M'-YTaO4 [P2/c], Zr on Y's site; r2SCAN with HSE06 band edges; unpaired electrons (charge +1): 0.00; unpaired electrons (charge 0): 1; unpaired electrons (charge -1): 0.00
hafnium zirconate [No. 7], W$_\text{Hf}$-V$_\text{Hf}$ pair, ordered alloy; HSE06 (remark: some electrons of W_Hf–v_Hf(-7) may be the host's own; W_Hf–v_Hf(-7) may not be converged; W_Hf–v_Hf can rearrange into a lower defect; a level of W_Hf–v_Hf may be missing); net spin moment (charge -7): 1 μB